Calculated properties

α-lithium antimonide by a calculation of effective masses (r²SCAN on HSE06's structure, without spin-orbit coupling) -> r2SCAN-calculated average mh* 0.76 mₑ, electron density-of-states effective mass 0.47 mₑ, smallest principal value of the conduction-band effective mass tensor 0.24 mₑ, largest principal value of the conduction-band effective mass tensor 0.34 mₑ, energy separation to the next conduction band at the CBM 4.19 eV, hole density-of-states effective mass 1.45 mₑ
tetragonal Ir2Pt3Al2P (space group P-42m) by PBE, from the Fermi surface -> directionally averaged Drude plasma energy 2.26 eV
triclinic Tl2Se3(PF6)2 (space group P1) by r²SCAN+rVV10 -> calculated band gap 1.86 eV
ScRh2Al (space group Fm-3m) by DFT (PBEsol) -> E_form -1.09 eV atom⁻¹